DFT results

* BaMg2Pb [P4/mmm]: PET-MAD-S 1.6 (machine-learned potential) modulus of rigidity (Hill average) 13.77 GPa, Young's modulus (Voigt–Reuss–Hill average) 35.40 GPa, elastic constant C11 33.75 GPa, elastic constant C12 20.40 GPa, elastic constant C13 24.10 GPa, elastic constant C33 49.22 GPa
* Cu3Pd3Sb2 [I-4m2], on the lattice of Pt3Pd3Sb2: PBEsol average nearest-neighbor distance 2.754 Å, average of the 12 shortest interatomic distances from the Cu site 2.830 Å
* MnCo7O12 [P-1]: PBE+U net magnetization 0.10 Bohr magnetons per atom
* zinc-blende InP [F-43m], -1.2% biaxial strain in the (110) plane: LDA E_strained − E_unstrained 3.046 meV/atom, mean in-plane normal stress in the tension-positive convention -1.653 GPa